Task: estimate the HSE06 ΔSCF on r²SCAN geometries result for an In atom (neighbours O at 2.07, 2.19, 2.25, 2.26 and 2.59 Å; H at 1.84 Å; nearest metal In at 3.23 Å; 1.84 Å from the defect) at an O vacancy holding two H (charge 0; as two H on metals; the missing O was bonded to 4 In; nearest metals In at 2.0 Å, In at 2.1 Å, In at 2.9 Å, In at 3.2 Å and In at 3.6 Å) in amorphous In2O3 (remark: not checked against measurements; a learned potential made the glass; the structure isn't a minimum in HSE06).
Answer: ΔE$_{B}$(In 3d) with respect to the pristine-film In average 0.35 eV